{"compound": "amorphous InGaZnO₄ (a-InGaZnO₄)", "system": "O atom (bonded to 2 In and 1 Ga; 3.27 Å from the defect) at an O vacancy (charge 0; the missing O was bonded to 1 In, 1 Ga and 2 Zn; nearest metals Ga at 1.5 Å, Zn at 1.7 Å, In at 2.3 Å, Zn at 2.6 Å and Zn at 3.3 Å)", "method": "r2SCAN", "remark": "not checked against measurements; a learned potential made the glass; with the core hole its sign may differ", "initial-state O 1s binding-energy shift (relative to its element's mean in the defect-free film) [eV]": -0.26, "initial-state O 1s binding-energy shift (relative to the same atom without the defect) [eV]": 0.07}
{"compound": "amorphous In2O3", "system": "O atom (bonded to 4 In; 3.96 Å from the defect) at an O vacancy (charge 0; the missing O was bonded to 4 In; nearest metals In at 2.0 Å, In at 2.0 Å, In at 2.4 Å, In at 2.7 Å and In at 4.0 Å)", "method": "r2SCAN", "remark": "not checked against measurements; a learned potential made the glass; it may ionize in a larger cell; with the core hole its sign may differ", "initial-state O 1s binding-energy shift (relative to its element's mean in the defect-free film) [eV]": 0.39, "initial-state O 1s binding-energy shift (relative to the same atom without the defect) [eV]": -0.17}
{"compound": "a-In–Ga–Zn–O with cation ratio In:Ga:Zn = 2:1:3", "system": "interstitial H (charge -1; with two electrons trapped on metals)", "method": "r2SCAN", "remark": "not checked against measurements; a learned potential made the glass; without the cell's charged background, about 0.2 eV higher per unit of positive charge; with the core hole its sign may differ; most sites may ionize in a larger cell; most sites include a lasting rearrangement of the glass; most sites are probably less stable than at charge +1", "initial-state O 1s binding-energy shift (averaged over the O other than a hydroxyl's within 4 Å of the defect, relative to the same atoms without it, mean over 8 sites) [eV]": -0.10, "initial-state O 1s binding-energy shift (averaged over the O other than a hydroxyl's within 4 Å of the defect, relative to the same atoms without it, lowest of 8 sites) [eV]": -0.21, "initial-state O 1s binding-energy shift (averaged over the O other than a hydroxyl's within 4 Å of the defect, relative to the same atoms without it, highest of 8 sites) [eV]": -0.02}
{"compound": "In-Zn-O in the amorphous phase (In:Zn at. ratio 1:3)", "system": "O atom (bonded to 4 Zn; 3.74 Å from the defect) at interstitial H (charge +1; as a hydroxyl; nearest metals Zn at 2.3 Å, Zn at 2.3 Å, Zn at 2.5 Å, Zn at 2.5 Å and In at 2.6 Å)", "method": "r2SCAN", "remark": "not checked against measurements; a learned potential made the glass; without the cell's charged background, about 0.2 eV higher per unit of positive charge; with the core hole its sign may differ", "initial-state O 1s binding-energy shift (relative to its element's mean in the defect-free film) [eV]": 0.51, "initial-state O 1s binding-energy shift (relative to the same atom without the defect) [eV]": 0.41}